Computed values

Crystal, Space group, Theory, d_NN(Mg–Au) [Å], d_NN(Au–Zn) [Å], d_NN(Ag–Au) [Å]
MgAgAu4Zn2, R-3m, r2SCAN, 2.71, 2.75, 2.80